Computed values

Crystal  Case  Theory  Remark  Result
amorphous indium gallium zinc oxide with an atomic ratio of In:Ga:Zn = 1:1:2  Zn atom (bonded to 5 O at 2.01 to 2.40 Å), undefected host, quenched structure no. 2  r2SCAN with semicore states  such values missed their lab check; a learned potential made the glass  C_Q (e²qQ/h) of ⁶⁷Zn 6.7 MHz
a 4-atom W cluster on bare monoclinic HfO2(-111)  unreacted with the surface  r2SCAN+rVV10  this method missed its lab check  energy of the heaped or upright form less the flat-lying form 0.57 eV
amorphous Si3N4 with 4.3 NH2 and 4.3 NH per nm²  reaction [C5H7O2]* + WF6 → F* + [C5H7O2]WF5 at a full inhibitor layer of acetylacetone (enol) (bound by Hacac + NH2* → C5H7O2* + NH3; 3.4 per nm²), less one molecule per cell,, 1.16 nm² cell, gas at 10 Pa  transition-state theory on r2SCAN+rVV10  not checked against measurements; from a constrained structure, not a true saddle; its edge-sharing tetrahedra may be unusually reactive; one patch of a glass that a learned potential made; the slab has a lower form; with estimated vibrations  log10(A / s⁻¹) for the reaction from the adsorbed state at 400 °C 12.7; log k (base 10, k in s⁻¹) for the surface reaction from the adsorbed state at 400 °C -5.4
Si-C bond-breaking step in wet etching of low-k SiCOH (modeled by the Si(OH)₃-CH₃ cluster) by aqueous NH₂O⁻  3 additional explicit water molecules, 1 M etchant, associative mechanism  r2SCAN-D4/SMD//B3LYP-D4  this method missed its lab check; B3LYP-D4 and ωB97M-V disagree, so the saddle may be misplaced  Gibbs energy of activation at 25 °C taken as the largest increase from the reactants or any preceding minimum 138.5 kJ mol⁻¹; log10 of the Eyring rate constant per bond (s⁻¹) at 25 °C and 1 M etchant -11.5
Ge-I  Mnᵢ, total magnetic moment 5 μB for q = +2 and 4 μB for q = +1  DD-r2SCAN + one-dimensional multiphonon theory with HSE06 coupling  the carrier changes its orbital on the way; other routes probably dominate; such values missed their lab check badly, and real capture can be far faster  hole capture cross-section σ_p at room temperature via direct multiphonon emission, defect charge q = +1 before capture 1.6e-18 cm²
Al-terminated θ-CuAl2(001) roughened by a half-monolayer strip of its own atoms between two straight steps  about 12.0 Å between adjacent steps, 144 Å² simulation cell area  r2SCAN  not checked against measurements  k∥-conserving fraction of electron reflection 0.51; share of reflected electrons that change band 0.40
the gas-phase dissociative ionization e⁻ + InMe2(NEtMe) → InMe2⁺ + NEtMe + 2 e⁻  -  r2SCAN-D4//ωB97X-D3(BJ)  not checked against measurements  0 K thermochemical threshold energy 8.30 eV
Si-terminated C54-TiSi₂(111) with an adlayer of SiF  1.36 nm² of surface per periodic cell  r2SCAN+rVV10//rev-vdW-DF2  not checked against measurements; the surface itself rearranges; at best metastable in rev-vdW-DF2  adlayer formation energy per adsorbate at 13.2 nm⁻², from HF(g), SiH₄(g) and H₂(g) -1.09 eV
AlMe3 adsorbed on α-quartz SiO2(10-10) with 7.6 vicinal silanols per nm²  molecular adsorption, coverage 0.76 nm⁻²  r2SCAN+rVV10  this method missed its lab check  adsorption energy referenced to half a gas-phase Al2Me6 dimer -0.59 eV
β-Ga₂O₃  Cuᵢ, at the global minimum of its migration energy profile  HSE06  not checked against measurements  Ω_rel for q = +1 with E_F at the valence-band maximum 11.2 Å3; defect relaxation volume in charge state +1 at E_F = E_CBM 18.6 Å3
freestanding Al₂O₃ thin film with (100) surfaces and 6 cation layers derived from the bulk θ structure (C2/m)  Miller indices referred to a 11.8 × 2.9 × 5.6 Å cell, 2×1 surface cell, 2 HCl adsorbed per 33 Å² cell on each surface  r2SCAN+rVV10  not checked against measurements; some molecules are loosely bound and turn easily; sensitive to the arrangement of H  magnitude of the vacuum-level step across the film 0.00 eV; IE shift vs. bare film (from bulk E_v, avg. of both faces) 1.98 eV
reaction Ru(tmm)(CO)3* → Ru(CO)3* + tmm* on Ru(0001) precovered with 7.5 NH per nm²  1.59 nm² cell, tmm: trimethylenemethane  r2SCAN+rVV10//rev-vdW-DF2  the same calculation in rev-vdW-DF2 missed its lab check on clean surfaces' barriers; the barrier may be too high, as the path starts above the reactants' lowest state; DFT didn't follow the whole path  activation energy (E_a) relative to the adsorbed reactant state 1.78 eV; transition-state energy relative to the gas-phase reactant -1.53 eV
Al(CH₃)₃ on the Al/Co-terminated (110) surface of CoAl  -  optB88-vdW//rev-vdW-DF2  the same calculation in rev-vdW-DF2 missed its lab check; some starts fell apart, so it may be short-lived  E_ads (negative if bound) -1.21 eV; formation energy, ΔE_form, using solid Al, CH₄ gas and H₂ gas as references 0.61 eV
amorphous indium gallium zinc oxide with an atomic ratio of In:Ga:Zn = 10:1:1  O atom (neighbours In at 2.15 Å (which has 6 O), In at 2.17 Å (5 O), In at 2.26 Å (6 O), In at 2.42 Å (6 O)), defect-free quenched configuration #3, spectral broadening 1 eV, measured ZnO peak used as the energy calibration standard  r2SCAN with half a core hole  such values missed their lab check; a learned potential made the glass  X-ray absorption onset E_onset at the O K edge (0.25 Mb criterion) 531.16 eV; E_centroid (O K-edge XAS, 528–548 eV) 538.08 eV; oxygen K-edge absorption peak energy (1st of 3 peaks) 533.2 eV; hν at the 2nd of 3 O K-edge absorption maxima 538.1 eV; O K-edge absorption peak energy (3rd of 3 peaks) 540.9 eV
gaseous MoSCl  name: chlorosulfidomolybdenum  ωB97M-V//ωB97X-D3(BJ)  not checked against measurements  vertical ionization energy 8.57 eV; adiabatic IE 8.26 eV; electron affinity (vertical) 1.79 eV; adiabatic electron affinity E_ea 2.04 eV; anion VDE 2.22 eV
amorphous Al2O3 between TiN(001) electrodes with 5.2 more O per nm²  O atom (bonded to 1 Ti at 1.79 Å and 2 Al at 1.93 to 1.97 Å; 3.0 Å from the defect's centre; 1.9 Å into the amorphous Al2O3 from the electrode's outer plane) at O on N's site (in the electrode's outer plane) in a stack  r2SCAN  one small model of the interface; the stack has a lower, rebuilt form  Bader partial charge q of oxygen (ground state) -1.39 e; electron gain on the core-hole atom in bands within about 1 eV of the Fermi level 0.00